InY3O (P-1) by r²SCAN+rVV10 -> magnitude of the O quadrupole coupling constant 0.591 MHz, highest O NQR frequency 0.163 MHz
Ti2Ni2CuAl5 (P4/mbm) by r²SCAN -> magnitude of the Ni quadrupole coupling constant 10.7 MHz, highest Ni NQR frequency 5.67 MHz, Vzz(Cu) -0.36 ×10²¹ V/m², quadrupole asymmetry parameter for copper 0.00, magnitude of the Cu quadrupole coupling constant 1.90 MHz, highest Cu NQR frequency 0.952 MHz
HfSc2K2Se6 (C2/m) by r²SCAN+rVV10 -> magnitude of the Sc quadrupole coupling constant 1.32 MHz, highest Sc NQR frequency 0.273 MHz, Vzz(Hf) 1.35 ×10²¹ V/m², quadrupole asymmetry parameter for hafnium 0.81, magnitude of the Hf quadrupole coupling constant 110 MHz, highest Hf NQR frequency 22.0 MHz
TiIn2Cl5 (Cm) by r²SCAN+U+rVV10 -> magnitude of the Ti quadrupole coupling constant 31.1 MHz, highest Ti NQR frequency 6.22 MHz
β-Ni2As2O7 by r²SCAN+U -> magnitude of the As quadrupole coupling constant 118 MHz, highest As NQR frequency 59.2 MHz
ZrTi6Bi6 (P6/mmm) by r²SCAN -> magnitude of the Ti quadrupole coupling constant 28.0 MHz, highest Ti NQR frequency 5.51 MHz
Be2Tl3NaCl8 (P-3m1) by r²SCAN+rVV10 -> magnitude of the Be quadrupole coupling constant 0.237 MHz, highest Be NQR frequency 0.119 MHz
ZnAg11Sr (C2/m) by r²SCAN -> magnitude of the Zn quadrupole coupling constant 14.2 MHz, highest Zn NQR frequency 4.17 MHz
Zr3RuAl3Si2 (P-62m) by r²SCAN -> magnitude of the Ru quadrupole coupling constant 20.9 MHz, highest Ru NQR frequency 6.28 MHz, Vzz(Al) -2.56 ×10²¹ V/m², quadrupole asymmetry parameter for aluminum 0.47, magnitude of the Al quadrupole coupling constant 9.09 MHz, highest Al NQR frequency 2.62 MHz
KLi2UBr6 (C2/c) by r²SCAN+U -> magnitude of the Li quadrupole coupling constant 0.014 MHz, highest Li NQR frequency 0.008 MHz
GaBi2CaO6 (R3) by r²SCAN -> magnitude of the Ga quadrupole coupling constant 7.78 MHz, highest Ga NQR frequency 3.89 MHz
UPaLi2O6 (R-3) by r²SCAN -> magnitude of the O quadrupole coupling constant 0.596 MHz, highest O NQR frequency 0.168 MHz
Bi4Mg2CeBa2 (C2/m) by r²SCAN+rVV10 -> magnitude of the Mg quadrupole coupling constant 2.55 MHz, highest Mg NQR frequency 0.719 MHz
In2GaF5 (C2/c) by r²SCAN+rVV10 -> magnitude of the Ga quadrupole coupling constant 28.2 MHz, highest Ga NQR frequency 14.5 MHz
LaPdZn3 (Cmcm) by r²SCAN -> magnitude of the Pd quadrupole coupling constant 214 MHz, highest Pd NQR frequency 62.9 MHz
MoCr2O8 (Cmm2) by r²SCAN+U+rVV10 -> magnitude of the Mo quadrupole coupling constant 9.20 MHz, highest Mo NQR frequency 2.73 MHz
VNbSr2O6 (I4/m) by r²SCAN+U -> magnitude of the Nb quadrupole coupling constant 16.0 MHz, highest Nb NQR frequency 2.66 MHz, Vzz(V) -7.74 ×10²¹ V/m², quadrupole asymmetry parameter for vanadium 0.00, magnitude of the V quadrupole coupling constant 9.73 MHz, highest V NQR frequency 2.08 MHz
HfGeTe4 (Cmc2_1) by r²SCAN+rVV10 -> magnitude of the Ge quadrupole coupling constant 57.4 MHz, highest Ge NQR frequency 9.51 MHz
Ni2HfAs (P6_3/mmc) by r²SCAN -> magnitude of the Ni quadrupole coupling constant 13.2 MHz, highest Ni NQR frequency 6.58 MHz, Vzz(As) -1.48 ×10²¹ V/m², quadrupole asymmetry parameter for arsenic 0.00, magnitude of the As quadrupole coupling constant 11.1 MHz, highest As NQR frequency 5.57 MHz
Ga2Pt8V (C2/m) by r²SCAN -> magnitude of the Ga quadrupole coupling constant 18.7 MHz, highest Ga NQR frequency 9.77 MHz
CaMg6Zn6 (P6/mmm) by r²SCAN -> magnitude of the Zn quadrupole coupling constant 2.36 MHz, highest Zn NQR frequency 0.682 MHz
EuPtSb (Pnma) by r²SCAN -> magnitude of the Sb quadrupole coupling constant 117 MHz, highest Sb NQR frequency 33.5 MHz
ZnPd2Si (Cmcm) by r²SCAN -> magnitude of the Zn quadrupole coupling constant 5.46 MHz, highest Zn NQR frequency 1.46 MHz, Vzz(Si) -3.38 ×10²¹ V/m², quadrupole asymmetry parameter for silicon 0.45
LaRb3Sb2O8 (P-3m1) by r²SCAN -> magnitude of the Sb quadrupole coupling constant 170 MHz, highest Sb NQR frequency 51.1 MHz